{"formula": "NiCu3", "sg": "Pm-3m", "xc": "MACE-MPA-0 (machine-learned potential)", "bulk modulus B [GPa]": 139}